Formula	Case	Theory	Remark	Result
fluorinated α-Al2O3(0001), with 15.3 F per nm²	ligand transfer F* + BCl3 → Cl* + BFCl2, which hands Cl to a top Al atom (originally bonded to 3 O and 3 F; already with 2 Cl in place of as many F), 1.37 nm² cell	HSE06-D3(BJ)//r2SCAN+rVV10	not checked against measurements	reactant adsorption energy before reaction (negative means binding) -0.42 eV
In-Ga-Zn oxide (amorphous, 3:1:1 metal atomic ratio)	O atom (bonded to 2 In and 1 Ga at 1.82 to 2.15 Å), defect-free, melt-quenched sample 3	r²SCAN	such values missed their lab check; a learned potential made the glass	nuclear quadrupole coupling constant C_Q of ¹⁷O 5.94 MHz; ηQ 0.21
monoclinic ZrO2	Ba_{Zr} center, charge -2, atom: O with 2 Zr at 1.94 to 2.07 Å and 1 Ba at 2.42 Å, 2.4 Å from the defect	r²SCAN	HSE06 may give another structure	QTAIM atomic charge of O in the ground state -1.27 e; shift in the QTAIM atomic charge of O from its value in the defect-free crystal 0.03 e
H⁻ production by DEA to gas-phase ZnH(SH) with Zn(SH) as the neutral fragment	-	PBE0-D3(BJ)//ωB97X-D3(BJ)	not checked against measurements	thermodynamic threshold energy at 0 K 2.60 eV